With r2SCAN+rVV10, we obtain for NMe3 adsorbed on amorphous SiO2 with 4.1 F per nm² (molecular adsorption, coverage 0.69 nm⁻²) (remark: one small patch, and a learned potential made the glass; the surface is metastable, as it has a lower form) a net Bader charge on the adsorbate of 0.09 e and a vacuum level shift on adsorption of -1.15 eV.
Calculations on a Ga atom (bonded to 5 O; 3.74 Å from the defect) at interstitial H (charge -1; as H on metal; nearest metals Ga at 1.6 Å, In at 2.1 Å, Zn at 2.6 Å, Zn at 3.2 Å and Zn at 3.3 Å) in amorphous InGaZnO4 (cooled at 3 K/ps) with r²SCAN (remark: not checked against measurements; a learned potential made the glass; usually not the lowest form at this charge; includes a lasting rearrangement of the glass; without the cell's charged background, about 0.2 eV higher per unit of positive charge; with the core hole its sign may differ) yield an initial-state Ga 1s binding-energy shift (relative to its element's mean in the defect-free film) of -0.26 eV and an initial-state Ga 1s binding-energy shift (relative to the same atom without the defect) of 0.12 eV.